compound & space group & case & method & remark & result \\
\hline
MgY$_2$Au intermetallic & P4/mmm, tetragonal & - & DFT-PBEsol & - & density of states within about 0.2 eV of the Fermi level 0.844 states/eV per atom; mean Fermi velocity 3.161 10⁵ m/s; shear modulus (Hill average) 28.16 GPa; Young's modulus (Hill average) 73.01 GPa; elastic constant C11 93.89 GPa; elastic constant C12 59.63 GPa \\
TaPd2Cu & P4/mmm & (110) surface, 8.0 Å film & r²SCAN+SOC & doubtful & density of states within about 0.2 eV of the Fermi level 0.727 states/eV per atom \\
Bi3TeSe3 & P21/m & (010) surface, 4.0 Å film & DFT-PBEsol & - & density of states within about 0.2 eV of the Fermi level 0.193 states/eV per atom \\
Ru$_2$Rh$_2$Co$_3$ intermetallic & R3m, rhombohedral & (11-20) facet, 6.5 Å film & DFT (r2SCAN) & doubtful & density of states within about 0.2 eV of the Fermi level 0.995 states/eV per atom; spin polarisation near the Fermi level -33.54 %; largest spin moment on one atom 2.200 μB \\
SrGa$_5$ intermetallic & P6/mmm, hexagonal & - & vdW-DF2 & - & density of states within about 0.2 eV of the Fermi level 0.451 states/eV per atom \\
TiV$_5$Mn$_4$ intermetallic & P4/mmm, tetragonal & (1 0 1) facet, 11.2 Å film & hybrid DFT (HSE06) & - & density of states within about 0.2 eV of the Fermi level 0.475 states/eV per atom \\
orthorhombic ruthenium diboride & - & - & DFT-PBEsol & - & density of states within about 0.2 eV of the Fermi level 0.217 states/eV per atom \\
IrNi$_2$ intermetallic & I4/mmm, tetragonal & - & rVV10 & - & density of states within about 0.2 eV of the Fermi level 1.723 states/eV per atom; mean Fermi velocity 2.965 10⁵ m/s \\
Zr$_6$Ru$_5$Pd intermetallic & Immm, orthorhombic & (0 0 1) facet, 20.7 Å film & WC & - & density of states within about 0.2 eV of the Fermi level 0.656 states/eV per atom \\
Nb$_8$Ni intermetallic & I4/mmm, tetragonal & (1 0 0) facet, 14.3 Å film & DFT-PBEsol & - & density of states within about 0.2 eV of the Fermi level 1.130 states/eV per atom \\
PtNi2Cu3 & P-6m2 & (11-20) surface, 6.4 Å film & DFT-PBEsol & - & density of states within about 0.2 eV of the Fermi level 1.100 states/eV per atom; spin polarisation near the Fermi level -42.19 %; largest spin moment on one atom 0.508 μB \\
barium silver oxide (Ba$_2$AgO$_4$) & I4/mmm, tetragonal & - & DFT (LDA) & - & density of states within about 0.2 eV of the Fermi level 0.411 states/eV per atom \\
Ge$_3$Si$_2$C & P3m1, trigonal & - & GAM & - & density of states within about 0.2 eV of the Fermi level 0.077 states/eV per atom \\
barium oxide (Ba$_2$O) & P4/nmm, tetragonal & (1 0 0) facet, 10.1 Å film & AM05 & doubtful & density of states within about 0.2 eV of the Fermi level 0.857 states/eV per atom \\
Sc6SiS5 & C2/m & (010) surface, 5.5 Å film & DFT-PBEsol & - & density of states within about 0.2 eV of the Fermi level 0.384 states/eV per atom \\
Au$_3$Al$_2$ intermetallic & Pnma, orthorhombic & (1 0 0) facet, 11.9 Å film & BLYP & - & density of states within about 0.2 eV of the Fermi level 0.328 states/eV per atom \\
Au$_2$Ag intermetallic & Pnma, orthorhombic & (1 0 0) facet, 8.7 Å film & HISS & doubtful & density of states within about 0.2 eV of the Fermi level 0.237 states/eV per atom \\
Ni$_3$AgSn$_3$ intermetallic & Cm, monoclinic & (0 1 0) facet, 4.1 Å film & hybrid DFT (HSE06) & - & density of states within about 0.2 eV of the Fermi level 0.468 states/eV per atom \\
LaYAgCu intermetallic & F-43m, cubic & - & WC & - & density of states within about 0.2 eV of the Fermi level 0.849 states/eV per atom; mean Fermi velocity 3.596 10⁵ m/s \\
YPt$_2$Ga intermetallic & - & (10-10)-oriented film, about 11 Å thick (on the ordered crystal's own axes), with Au for the outermost Pt & DFT (r2SCAN) & - & density of states within about 0.2 eV of the Fermi level 0.511 states/eV per atom \\
BaCa & P4/nmm & - & MS0 & - & density of states within about 0.2 eV of the Fermi level 0.875 states/eV per atom; mean Fermi velocity 2.403 10⁵ m/s \\
LiReO3 & R3c & (11-20) surface, 7.6 Å film & hybrid DFT (HSE06) & - & density of states within about 0.2 eV of the Fermi level 0.188 states/eV per atom \\
Sc2Ir6B & Fm-3m & (111) surface, 4.6 Å film & HSE12s & - & density of states within about 0.2 eV of the Fermi level 0.632 states/eV per atom \\
La3Pd2NiSn3 & P-62m & - & HSE12s & - & density of states within about 0.2 eV of the Fermi level 0.239 states/eV per atom \\